Computed values

When AlH3(N(CH3)3) adsorbed on Al/Sc-terminated Al3Sc(111) precovered with 7.7 Br per nm² (cell cross-section 1.16 nm^2) is calculated with rev-vdW-DF2 (remark: an adsorbed state may be short-lived; only a state on top of the layer, and a chemisorbed one may have been missed; it may split as it lands), the d(Al–N) in the adsorbate is 2.06 Å, the d(C–N) in the adsorbate is 1.48 Å and the d(Al–H) in the adsorbate is 1.61 Å.